Simulation summary

La8Ga2Si (space group #2), neutral lanthanum-site vacancy (V_{La}) (next to 1 Ga, 3 La and 2 Si), supercell size: 33 atoms, reference: pure elements by r2SCAN -> formation energy E_f 0.6 eV
SrPtSb (space group #187), (11-20) facet, film thickness 4.5 Å by r2SCAN -> calculated E_g 0.0 eV